Computed values

Task: estimate the HSE06 result for a substitutional gallium impurity at the phosphorus site (GaP) in ZB indium monophosphide (charge +3, spin 1/2, about Cs symmetry, nucleus: In with 4 P at 2.53 to 2.63 Å, 3.66 Å from the atom with the most spin, mean of 2 alike) (remark: this charge is never the stable one; the isotropic part lacks core polarization).
Answer: A(¹¹⁵In) principal value (smallest in magnitude) 20.5 MHz, intermediate-magnitude principal value of the ¹¹⁵In hyperfine tensor 22.4 MHz and A(¹¹⁵In) principal value (largest in magnitude) 25.9 MHz